Simulation summary

Crystal	Space group	Case	Functional	Remark	Result
LaMg₂ZnP₃	P6₃/mmc, hexagonal	(0001) surface plane, terminated by half a layer of ZnP over Mg	r2SCAN meta-GGA	-	outward relaxation of surface Zn atoms relative to the slab center 0.19 Å; outward relaxation of surface P atoms relative to the slab center -0.56 Å
Cu₂SnO₃	Imm2, orthorhombic	(100) surface plane, terminated by Cu₂SnO₃ over Cu₂SnO₃	r2SCAN meta-GGA	-	outward relaxation of surface Cu atoms relative to the slab center -0.30 Å; outward relaxation of surface Sn atoms relative to the slab center 0.26 Å
FeCo₃Ga₂	P4/mmm, tetragonal	(100) surface plane, terminated by half a layer of FeGa₂ over 3 Co	r2SCAN meta-GGA	-	outward relaxation of surface Fe atoms relative to the slab center -0.12 Å; outward relaxation of surface Ga atoms relative to the slab center -0.15 Å
HfAg	P4/nmm	(100) surface, ending in HfAg over HfAg	r2SCAN meta-GGA	-	outward relaxation of surface Hf atoms relative to the slab center -0.14 Å; outward relaxation of surface Ag atoms relative to the slab center 0.03 Å
LiNO₃·3H₂O	Cmcm, orthorhombic	(112) surface plane, terminated by O (out of NO₃H) over H, NO₂H (out of NO₃H) and H	r2SCAN+rVV10	-	outward relaxation of surface O atoms relative to the slab center -0.70 Å
Sc₂S	P4/nmm, tetragonal	(110) surface plane, terminated by Sc₂S over Sc₂S	r2SCAN meta-GGA	-	outward relaxation of surface S atoms relative to the slab center 0.19 Å
PdPt3Cu2	P-3m1	(10-10) surface, ending in PtCu over PdPt	r2SCAN meta-GGA	-	outward relaxation of surface Pt atoms relative to the slab center -0.17 Å; outward relaxation of surface Cu atoms relative to the slab center -0.35 Å
Mg₂Au	Pnma, orthorhombic	(100) surface plane, terminated by Mg over Mg	r2SCAN meta-GGA	-	outward relaxation of surface Mg atoms relative to the slab center -0.19 Å
BaCa2Ge3O9	P-1	(01-1) surface, ending in 2 O over CaO	r2SCAN meta-GGA	-	outward relaxation of surface O atoms relative to the slab center -0.05 Å
Mg(NH₃)(H₅BN)₂	P2₁/c, monoclinic	(100) surface plane, terminated by half a layer of H over half a layer of H, N, half a layer of H and B	r2SCAN+rVV10	-	outward relaxation of surface H atoms relative to the slab center -0.19 Å
Al₂S₃	I4₁/amd, tetragonal	(110) surface plane, terminated by half a layer of Al₃S₆ over Al	r2SCAN meta-GGA	-	outward relaxation of surface Al atoms relative to the slab center -0.33 Å
RbOs₂O₆	Fd3̄m, cubic	(111) surface plane, terminated by half a layer of Os over Rb	r2SCAN meta-GGA	-	outward relaxation of surface Os atoms relative to the slab center -0.50 Å
Cu₂HgSnTe₄	I4̄2m, tetragonal	(001) surface plane, terminated by half a layer of Cu over 2 Te	r2SCAN+rVV10	-	outward relaxation of surface Cu atoms relative to the slab center -1.29 Å
Ba₂NdMoO₆	P1̄, triclinic	(010) surface plane, terminated by half a layer of Nd over BaO₂	r2SCAN+U	The ionisation energy lies outside the usual range, so it may be wrong	outward relaxation of surface Nd atoms relative to the slab center -0.23 Å
Tutton's salt Cs₂Mn(SO₄)₂·6H₂O	-	(102̄) surface plane, terminated by H over H and H	r2SCAN+U	-	outward relaxation of surface H atoms relative to the slab center -1.09 Å
Cu2ZrTe3	C2/m	(100) surface, ending in Cu over Te	r2SCAN+rVV10	-	outward relaxation of surface Cu atoms relative to the slab center -0.37 Å
Sr2P2O7	Pnma	(100) surface, ending in O (out of SrO) over P, 2 O, O, Sr (out of SrO), 2 O, Sr, PO, PO, Sr, 2 O and SrO	r2SCAN meta-GGA	-	outward relaxation of surface O atoms relative to the slab center 0.04 Å
Y₂HfIr₃	P4/mmm, tetragonal	(100) surface plane, terminated by half a layer of Ir over Y₂Hf	r2SCAN meta-GGA	-	outward relaxation of surface Ir atoms relative to the slab center -0.39 Å
Ba4Hf3S10	I4/mmm	(100) surface, ending in Ba4Hf3S10 over Ba4Hf3S10	r2SCAN+rVV10	-	outward relaxation of surface Ba atoms relative to the slab center -0.43 Å
Ba₂CuSi₂O₇	P4̄2₁m, tetragonal	(001) surface plane, terminated by 2 Ba over 2 O	r2SCAN meta-GGA	-	outward relaxation of surface Ba atoms relative to the slab center -0.41 Å
NpAu₂Si₂	I4/mmm, tetragonal	(101) surface plane, terminated by half a layer of Np over Au	r2SCAN meta-GGA	-	outward relaxation of surface Np atoms relative to the slab center -0.27 Å
La₂Ru₂Ga₃	P1̄, triclinic	(011) surface plane, terminated by LaGa over Ru	r2SCAN meta-GGA	-	outward relaxation of surface La atoms relative to the slab center -0.06 Å; outward relaxation of surface Ga atoms relative to the slab center 0.02 Å
MnNbO₄	C2/m, monoclinic	(010) surface plane, terminated by MnNbO₄ over MnNbO₄	r2SCAN+U	-	outward relaxation of surface Mn atoms relative to the slab center 0.13 Å; outward relaxation of surface Nb atoms relative to the slab center -0.07 Å
ScPdZn	Cmcm	(001) surface, ending in half a plane of Zn over ScPd	r2SCAN meta-GGA	-	outward relaxation of surface Zn atoms relative to the slab center -0.22 Å
Ga₂VO₄	Imma, orthorhombic	(101) surface plane, terminated by half a layer of V over Ga	r2SCAN meta-GGA	-	outward relaxation of surface V atoms relative to the slab center -0.08 Å
MgZr₂N	R3̄m, rhombohedral	(101̄1) surface plane, terminated by half a layer of Mg over Zr	r2SCAN meta-GGA	-	outward relaxation of surface Mg atoms relative to the slab center -0.12 Å
Cu₂PSe₄	I4̄2m, tetragonal	(100) surface plane, terminated by 2 Se over Cu₂P	r2SCAN meta-GGA	-	outward relaxation of surface Se atoms relative to the slab center 0.07 Å
La₃BeVS₇	P6₃, hexagonal	(112̄0) surface plane, terminated by La over LaS₂	r2SCAN meta-GGA	-	outward relaxation of surface La atoms relative to the slab center -0.44 Å
lisiguangite (BiCuPtS₃)	-	(010) surface plane, terminated by BiCuPtS₃ over BiCuPtS₃	r2SCAN meta-GGA	-	outward relaxation of surface Pt atoms relative to the slab center -0.22 Å; outward relaxation of surface Bi atoms relative to the slab center -0.23 Å; outward relaxation of surface Cu atoms relative to the slab center -0.48 Å
YWB₄	Pbam, orthorhombic	(211) surface plane, terminated by YWB₄ over YWB₄	r2SCAN meta-GGA	-	outward relaxation of surface Y atoms relative to the slab center 0.03 Å; outward relaxation of surface W atoms relative to the slab center -0.18 Å
CaSn	Cmcm	(110) surface, ending in Ca over Sn	r2SCAN meta-GGA	-	outward relaxation of surface Ca atoms relative to the slab center -0.36 Å
Sr3MgIrO6	R-3c	(11-20) surface, ending in 2 Sr over 2 O	r2SCAN meta-GGA	-	outward relaxation of surface Sr atoms relative to the slab center -0.21 Å